DFT results

hydroxylated α-cristobalite SiO2(101) with 4.9 single silanols per nm², reaction Sn-O-H* + HfCl4 → Sn-O-HfCl3* + HCl (next cycle's ligand exchange; following O-H* + SnCl4 → O-SnCl3* + HCl and then O-SnCl3* + H2O → O-SnCl2(OH)* + HCl and then O-SnCl2(OH)* + H2O → O-SnCl(OH)2* + HCl and then O-SnCl(OH)2* + H2O → O-Sn(OH)3* + HCl; the grafted Sn is bonded to one O and one OH of the surface), 1.63 nm² cell by ωB97M-V//r2SCAN+rVV10 (remark: r2SCAN+rVV10 missed its lab check on barriers; a lower path may exist) → activation energy with respect to the adsorbed reactant 1.04 eV, transition state energy with respect to the isolated reactants -0.84 eV, reverse activation energy from the adsorbed products 0.04 eV, E_a,overall incl. desorption (largest energy increase from any state to a later one) 1.44 eV